r2SCAN gives tetragonal Ti2Ni9Sn in P4/mmm a worst-axis ρ0λ of 104 ×10⁻¹⁶ Ω m².
r2SCAN predicts that monoclinic WIr2Pt4 in C2/m has a worst-axis ρ0λ of 13.5 ×10⁻¹⁶ Ω m².
r2SCAN gives tetragonal Sr2Pd4Zn3Ge in P-4m2 a worst-axis ρ0λ of 35.6 ×10⁻¹⁶ Ω m².
r2SCAN predicts that Ti3Co in Pnma has a worst-axis ρ0λ of 25.6 ×10⁻¹⁶ Ω m² and a charge-current spin polarization Pj of -3 %.
r2SCAN predicts that Zr2Ga in P63/mmc has a worst-axis ρ0λ of 16.6 ×10⁻¹⁶ Ω m².
r2SCAN predicts that orthorhombic ThGe2 in Cmmm has a worst-axis ρ0λ of 60.2 ×10⁻¹⁶ Ω m².
r2SCAN+rVV10 gives trigonal Ba2Rh3 in P-3m1 a worst-axis ρ0λ of 94.9 ×10⁻¹⁶ Ω m² and a charge-current spin polarization Pj of 42 %.
r2SCAN gives monoclinic W2Pd3Pt4 in C2/m a worst-axis ρ0λ of 23.9 ×10⁻¹⁶ Ω m².